{"compound": "HI* dissociation into H* and I* on PF3-covered Ru(0001) (PF3 coverage 2.9 nm⁻²)", "system": "1.02 nm² cell", "method": "harmonic transition-state theory on RPBE//rev-vdW-DF2", "remark": "any barrier to entering the layer is left out; the saddle is mainly another motion than the bond's breaking", "log₁₀ of the reaction probability per gas-surface collision at 300 °C, without blocking by the layer": -1.6}
{"compound": "reaction Mo((CH3)3CN)2(N(CH3)2)2* → Mo((CH3)3CN)2(CH3NCH2)(N(CH3)2)* + H* on Mo(321) precovered with 1.8 (CH3)3CN per nm²", "system": "1.67 nm² cell", "method": "harmonic transition-state theory on RPBE//rev-vdW-DF2", "remark": "may be too fast, as any rise to the separated fragments isn't counted", "log₁₀ of the reaction probability per gas-surface collision at 300 °C, without blocking by the layer": -31.6}
{"compound": "elementary step HCOOH* → HCOO* + H* on Ir(211) precovered with 1.6 cyclopentadienyl groups per nm²", "system": "1.82 nm² cell", "method": "harmonic transition-state theory on rev-vdW-DF2", "remark": "this method missed its lab check on clean surfaces' barriers; any barrier to entering the layer is left out", "log₁₀ of the reaction probability per gas-surface collision at 300 °C, without blocking by the layer": 0.0}
{"compound": "CH3CH(CH3)OH* → CH3CH(CH3)O* + H* on Rh(111) precovered with 9.9 F/nm²", "system": "1.01 nm² cell", "method": "harmonic transition-state theory on RPBE//rev-vdW-DF2", "remark": "any barrier to entering the layer is left out; may be too fast, as any rise to the separated fragments isn't counted", "log₁₀ of the reaction probability per gas-surface collision at 300 °C, without blocking by the layer": -15.4}